Computed values

| compound | space group | case | functional | remark | result |
|---|---|---|---|---|---|
| monoclinic Hf$_{0.5}$Zr$_{0.5}$O$_{2}$ (P21/c) alloyed with Sn at 6.25% of the metal sites | - | clamped to the polar phase's (001) plane at +2% biaxial strain, in its own lowest orientation, one quasi-random Hf15Zr15Sn2O64 cell | HSE06 on r²SCAN+rVV10 geometries | not checked against measurements | shift of the highest occupied level from its position in the polar Pca2_1 film, using anion alignment 0.07 eV; E$_{CBM}$ − E$_{CBM}$(polar Pca21 film), aligned at the anions -0.14 eV |
| diffusion of Mo along the coincidence interface between Rh(111) and Ti-terminated TiN(111) | - | matched at 16:13 surface cells, rotated by 13.9°, TiN strained by -0.4% and -0.4% | PBEsol | the same calculation in r2SCAN missed its lab check; an idealized interface | energy penalty for substitutional occupancy by Mo relative to its most stable state there 0.00 eV |
| Co | Fm$\bar{3}$m | N_i–N_i defect pair, 108-site supercell, 4.96 Å apart, sharing no host neighbours, each N beside 6 Co | PBEsol on rescaled r²SCAN geometries | not checked against measurements | binding energy E$_{b}$ (positive values indicate an attractive interaction) -0.048 eV |
| amorphous phase of In-Ga-Zn-O with 5:1:6 cation stoichiometry | - | Ga atom (neighbours O at 1.82, 1.87 and 1.92 Å; H at 1.62 Å; nearest metal In at 2.96 Å; 1.62 Å from the defect) at an O vacancy holding one H (charge +1; as H on metal; the missing O was bonded to 3 In and 1 Ga; nearest metals Ga at 1.7 Å, In at 2.4 Å, In at 2.4 Å, In at 2.8 Å and Zn at 3.5 Å) | r²SCAN | not checked against measurements; a learned potential made the glass; without the cell's charged background, about 0.2 eV higher per unit of positive charge; with the core hole its sign may differ | Ga 1s binding energy shift without final-state effects, relative to the Ga average in the defect-free film 0.08 eV; initial-state Ga 1s core-level binding energy shift relative to the same atom in the defect-free structure 0.32 eV |
| Si_3≡Si• + OH near the HfSiO$_{4}$/Si(001) interface | - | 0.7 Å into the Si from interface 1, the upper (001) face of Si against HfSiO4 | HSE06 | one site in one model; the site was built around H, so may be tight; a lower structure may be missing; its depth differs with its charge; not checked against measurements | passivation energy with atoms taken from or released to O$_{2}$ and H$_{2}$ molecules, E$_{F}$ at mid-gap of Si (negative exothermic) -4.10 eV; reaction energy for passivation by H$_{2}$O with release of 1/2 H$_{2}$ (E$_{F}$ at Si mid-gap, negative = exothermic) -1.49 eV |
| (Bi, Sc) co-substituted perovskite SrTiO$_{3}$ (4 Bi on Sr sites and 4 Sc on Ti sites per 8 formula units) | - | one quasi-random cell, stress-free, space group Cc, pseudocubic axes a ≤ b ≤ c | LDA | not checked against measurements; the cell is polar, so this may be a frozen ferroelectric's response; omits the quantum motion that keeps real SrTiO3 non-polar; includes local shifts around the defects | ionic polarization P$_{ion}$ (nominal charges) 41.4 μC/cm2 |
| monoclinic HfO$_{2}$ | P2$_{1}$/c | hydrogen in an interstitial position paired with a tungsten atom occupying a hafnium lattice site ($\mathrm{H_{i}}$–$\mathrm{W_{Hf}}$), net spin 1 μB at charge 0 and 2 μB at charge -1 | DD-r²SCAN | from an extrapolated curve; such barriers missed their lab check, and real ones can be far lower | classical electron capture barrier at charge 0 from the configuration coordinate diagram 0.02 eV |
| Zn$_{4}$SeS$_{3}$ | P$\bar{4}$3m | rhenium atom occupying a zinc lattice site (ReZn), an ordered alloy | r²SCAN | this charge state isn't settled | nearest-neighbour distance d$_{NN}$ of Re (neighbour: S), charge 0 2.44 Å; Δr(Re) from the lattice site, q = 0 0.25 Å |
| wurtzite AlN | P6$_{3}$mc | nitrogen self-interstitial ($\mathrm{N_{i}}$), net spin 2 μB at charge +1 and 1 μB at charge 0 | DD-r²SCAN | - | mass-weighted lattice relaxation ΔQ between the +1 and 0 charge states 2.06 amu^½ Å; largest single-atom relaxation between charge states +1 and 0 0.37 Å |
| sapphire (Al$_{2}$O$_{3}$) | - | gold in an interstitial position ($\mathrm{Au_{i}}$), charge 0, spin 1/2, about C1 symmetry, nucleus: O with 4 Al at 1.84 to 2.10 Å, 2.68 Å from the atom with the most spin | HSE06 | this charge is never the stable one | smallest-magnitude principal value of the ¹⁷O hyperfine tensor -45.9 MHz; intermediate-magnitude principal value of the ¹⁷O hyperfine tensor -46.0 MHz; ¹⁷O principal hyperfine coupling constant (largest in magnitude) -57.9 MHz; core spin-polarisation contribution to A$_{iso}$(¹⁷O) 2.12 MHz |
| reconstructed variant of F-bearing amorphous SiO$_{2}$ | - | one impact of a neutral 35 eV Ar atom, incident along the normal, aimed at a point 0.1 Å from the highest Si atom, on a line that passes 0.89 Å from F 0.8 Å above the top and 0.10 Å from Si 0.4 Å below the top, slab at 0 K | r²SCAN molecular dynamics | one trajectory, not a mean; a learned potential made the glass | peak recoil kinetic energy of any single F atom in the slab 14.55 eV |
| hydroxylated monoclinic ZrO$_{2}$ ($\bar{1}$11) facet with 4.5 μ-OH groups per nm² | - | Cl atom (in ClP; bonded to P; accepting an H bond from O) of reacted PCl3 (split into ClP (on O) and 2 × Cl (on Zr)), coverage 0.75 per nm² | HSE06 ΔSCF on r²SCAN+rVV10 geometries | its lab check passed, but had no case like this; other products may be lower | binding energy E$_{b}$ of the chlorine 2p3/2 level with respect to the vacuum level of the surface without adsorbates (calibrated to one measured line) 203.44 eV |
| C dangling bond (backed by three Si, a C adatom over a second-layer C) with added NH2 near the interface of SiO2 on the polar faces of 4H-SiC | - | 0.4 Å into the amorphous SiO2 from interface 1, the Si face, (0001), of 4H-SiC against SiO2 | HISS | one site in one model; the site was built around H, so may be tight; a lower structure may be missing; the passivant also bonds to other atoms; the defect moves or rebonds away from this site; not checked against measurements | passivation reaction energy (negative if exothermic) exchanging atoms with N2 molecules and H2 molecules (Fermi level at mid-gap of 4H-SiC) -1.73 eV; passivation energy using NH$_{3}$, liberating 1/2 H$_{2}$, negative when exothermic, with E$_{F}$ at gap centre of 4H-SiC -0.50 eV |
| hexagonal La$_{2}$O$_{3}$ | P$\bar{3}$m1 | nitrogen atom occupying an oxygen lattice site paired with a nitrogen atom occupying an oxygen lattice site (NO–NO), charge -1, spin 1/2, on the O site with 6 La at a mean 2.73 Å and the O site with 4 La at a mean 2.39 Å, about Cs symmetry, nucleus: La with 6 O at 2.37 to 2.80 Å and 1 N at 2.74 Å, 2.74 Å from the atom with the most spin | PBEsol on HSE06 geometries | this charge is never the stable one; the isotropic part lacks core polarization | ¹³⁹La Fermi contact hyperfine coupling -17.3 MHz; anisotropic HF constant b of ¹³⁹La (defined by A∥ = a + 2b) -1.21 MHz |
| amorphous In-Ga oxide (In:Ga = 1:5) | - | Ga atom (bonded to 5 O; 2.97 Å from the defect) at interstitial H (charge +1; as a hydroxyl; nearest metals Ga at 2.3 Å, Ga at 2.5 Å, Ga at 2.6 Å, Ga at 3.0 Å and Ga at 3.2 Å) | r²SCAN | not checked against measurements; a learned potential made the glass; without the cell's charged background, about 0.2 eV higher per unit of positive charge; with the core hole its sign may differ | Ga 1s binding energy shift without final-state effects, relative to the Ga average in the defect-free film -0.26 eV; initial-state Ga 1s core-level binding energy shift relative to the same atom in the defect-free structure 0.23 eV |
| carbon migration along a Σ5 [001](210) symmetric tilt grain boundary of bcc-Mo | - | - | RPBE | the same calculation in r2SCAN missed its lab check | activation energy Q for diffusion parallel to [001], incl. any defect formation 1.42 eV; activation energy Q for diffusion parallel to [1$\bar{2}$0], incl. any defect formation 1.72 eV; minimum activation energy over directions, referenced to bulk diffusion 0.18 eV; Q$_{gb}$,min − Q$_{bulk}$ + E$_{seg}$ -1.92 eV |
| W$_{2}$C (tungsten carbide) | P$\bar{3}$1m | vacancy-mediated migration of hafnium, on W's site, paired with a vacancy of W | r²SCAN | not checked against measurements | E$_{b}$(solute–vacancy), with E$_{b}$ > 0 for attraction 0.10 eV |
| bixbyite In$_{2}$O$_{3}$ | - | oxygen self-interstitial paired with hydrogen in an interstitial position ($\mathrm{O_{i}}$–$\mathrm{H_{i}}$), net spin 1 μB at charge +2 and 0 μB at charge +1, in a metastable form at charge +2 | HISS | the pair isn't bound at some charges; from an extrapolated curve; such barriers missed their lab check, and real ones can be far lower | nonradiative electron capture barrier in the Marcus approximation, charge state +2 before capture 0.26 eV |
| diamond cubic Si | Fd$\bar{3}$m | copper in an interstitial position ($\mathrm{Cu_{i}}$), neutral, 1 unpaired electron, 1e20 defects/cm³ | PBEsol (partly with r²SCAN force constants) + T-matrix and Boltzmann transport | the same calculation in r2SCAN missed its lab check; leaves out scattering by the defect's spin or reorientation; sensitive to a small gap between the defect's levels | average phonon-defect scattering rate at 1 THz due to force-constant changes only 0.059 ns⁻¹; average phonon-defect scattering rate at 1.5 THz due to force-constant changes only 0.36 ns⁻¹; average phonon-defect scattering rate at 2 THz due to force-constant changes only 1.7 ns⁻¹; average phonon-defect scattering rate at 3 THz due to force-constant changes only 130 ns⁻¹; average phonon-defect scattering rate at 4 THz due to force-constant changes only 49 ns⁻¹; average phonon-defect scattering rate at 6 THz due to force-constant changes only 31 ns⁻¹ |
| an Al vacancy near the interface of SiO2 on the polar faces of Al0.25Ga0.75N | - | 5.9 Å into the Al0.25Ga0.75N from interface 1, the metal face, (0001), of Al0.25Ga0.75N against SiO2, at a site bonded to 4 N, Fermi level at the VBM of Al0.25Ga0.75N, against fcc Al | HISS | one site in one model; a hybrid's energy for a metal is a doubtful reference; not checked against measurements | defect formation energy E$_{f}$ for q = -1 10.93 eV |
| amorphous In-Ga-O with In:Ga = 1:2 | - | O atom (bonded to 1 In and 3 Ga; 3.11 Å from the defect) at interstitial H (charge +1; as a hydroxyl; nearest metals In at 2.5 Å, In at 2.5 Å, In at 2.7 Å, Ga at 2.7 Å and Ga at 2.7 Å) | r²SCAN | not checked against measurements; a learned potential made the glass; without the cell's charged background, about 0.2 eV higher per unit of positive charge; with the core hole its sign may differ | O 1s binding energy shift without final-state effects, relative to the O average in the defect-free film 0.29 eV; initial-state O 1s core-level binding energy shift relative to the same atom in the defect-free structure 0.23 eV |
| amorphous InGaZnO$_{4}$ surface with 6.9 OH groups per nm² | - | band of the C-H stretch of CH bonded to two C and O (one mode per cell) at the reacting site before the step O-AlMe(OiPr)* + H2O → O-Al(OH)(OiPr)* + CH4 (earlier: AlMe2(OiPr) monomer binds at O-H and loses Me as CH4), 1.2 nm² cell | r²SCAN+rVV10 | such values missed their lab check in r2SCAN+rVV10; one small patch, and a learned potential made the glass | harmonic frequency ω 3000 cm⁻¹; 0→1 transition wavenumber (Morse oscillator estimate) 2867 cm⁻¹; harmonic freq. (deuterated, H → D) 2211 cm⁻¹ |
| TaN (tantalum nitride) | P$\bar{6}$m2 | suspended 1.56 nm diameter [2$\bar{1}$$\bar{1}$0]-oriented nanowire, 52 atoms per repeat, as Ta26N26 | r²SCAN | this method missed its lab check on elements' work functions; magnetic here, unlike the bulk, perhaps spuriously | workfunction ϕ 4.53 eV |
| AlSb (F-43m) with Ge on 6.25% of the Sb sites (1.1×10²¹ cm⁻³) | - | periodic array of neutral dopants, at the undoped r2SCAN+rVV10 lattice, no spin-orbit coupling | r²SCAN | not checked against measurements | folding-corrected band slope dE/dk at the Fermi surface relative to the undoped band's 1; band-unfolding weight on the Fermi surface 93 %; projection of the band onto Ge atoms at the Fermi surface 7.6 %; fraction of the band on the replaced host atom prior to doping, at the Fermi surface 5.4 % |